Simulation summary

| compound | space group | method | result |
|---|---|---|---|
| palmierite-type Nb2Ba3O8 | R-3m, rhombohedral | r2SCAN0 | computed band gap 7.31 eV |
| ordered Cd0.75Zn0.25S | P-43m, cubic | strained cells' levels (r2SCAN, without spin-orbit coupling) | deformation potential constant E1 for electrons 4.5 eV |
| Pd2Ge | I4/mmm | r2SCAN | λep⟨(ħω)²⟩ 61.1 meV²; Allen-Dynes logarithmic average frequency ωln (r2SCAN, any SOC correction included) 11.6 meV |
| PdY2Ge | P21/m, monoclinic | r2SCAN | shear modulus μ 44 GPa; Young's modulus 113 GPa |